First-principles data

r²SCAN predicts that a vacancy on the Zn sublattice paired with a vacancy on the O sublattice in monoclinic InGaZnO4 (P2/m) (with its cations ordered, on the O site with 2 Ga + 2 Zn neighbours at a mean 1.99 Å, net spin 1 μB at charge +1 and 0 μB at charge 0) (remark: one charge is never the lowest (negative U); this method missed its lab check) has an E(0/+) - E_VBM of 0.00 eV and an E_CBM - E(0/+) of 1.79 eV.